| Compound | Symmetry | Functional | Result |
|---|---|---|---|
| cubic sodium magnesium trifluoride | - | r²SCAN | F 2p electron count per atom (filled states) 5.8; band center ε_2p − E_VBM of occupied F states -1.38 eV |
| CsAlP2O7 | P21/c, no. 14 | r²SCAN | Cs 5p electron count per atom (filled states) 5.9; band center ε_5p − E_VBM of occupied Cs states -5.91 eV; Al 3p electron count per atom (filled states) 0.8; band center ε_3p − E_VBM of occupied Al states -5.79 eV; P 3p electron count per atom (filled states) 1.1; band center ε_3p − E_VBM of occupied P states -5.51 eV |
| RuRh2Al8 | Immm, no. 71 | r²SCAN | Ru 4d electron count per atom (filled states) 7.7; normalized first moment of the occupied Ru 4d projected density of states about EF -3.06 eV; Rh 4d electron count per atom (filled states) 8.5; normalized first moment of the occupied Rh 4d projected density of states about EF -3.69 eV; Al 3p electron count per atom (filled states) 2.1; normalized first moment of the occupied Al 3p projected density of states about EF -4.64 eV |
| Zr2MoB6 | P6/mmm, no. 191 | r²SCAN | Zr 4d electron count per atom (filled states) 3.0; normalized first moment of the occupied Zr 4d projected density of states about EF -4.20 eV; Mo 4d electron count per atom (filled states) 5.0; normalized first moment of the occupied Mo 4d projected density of states about EF -3.59 eV; B 2p electron count per atom (filled states) 2.5; normalized first moment of the occupied B 2p projected density of states about EF -5.44 eV |
| Ba2CePaO6 | Fm-3m, no. 225 | r²SCAN | Ba 5p electron count per atom (filled states) 5.9; band center ε_5p − E_VBM of occupied Ba states -15.70 eV; Ce 5d electron count per atom (filled states) 1.3; band center ε_5d − E_VBM of occupied Ce states -6.08 eV; Ce 4f electron count per atom (filled states) 1.3; band center ε_4f − E_VBM of occupied Ce states -0.83 eV |
| Er5Au2Sb | I4/mcm | r²SCAN | Er 5d electron count per atom (filled states) 2.1; normalized first moment of the occupied Er 5d projected density of states about EF -2.01 eV; Au 5d electron count per atom (filled states) 9.5; normalized first moment of the occupied Au 5d projected density of states about EF -5.30 eV; Sb 5s electron count per atom (filled states) 1.5; normalized first moment of the occupied Sb 5s projected density of states about EF -9.89 eV |
| GaRhTaO6 | P42nm, no. 102 | r²SCAN | Ga 4s electron count per atom (filled states) 0.5; band center ε_4s − E_VBM of occupied Ga states -6.84 eV; Ga 4p electron count per atom (filled states) 0.7; band center ε_4p − E_VBM of occupied Ga states -5.08 eV; Rh 4d electron count per atom (filled states) 6.9; band center ε_4d − E_VBM of occupied Rh states -3.26 eV |
| LTT La2NiO4 | - | r2SCAN+U | La 5d electron count per atom (filled states) 1.2; band center ε_5d − E_VBM of occupied La states -3.21 eV; La 4f electron count per atom (filled states) 0.2; band center ε_4f − E_VBM of occupied La states -2.34 eV; Ni 3d electron count per atom (filled states) 8.2; band center ε_3d − E_VBM of occupied Ni states -2.80 eV |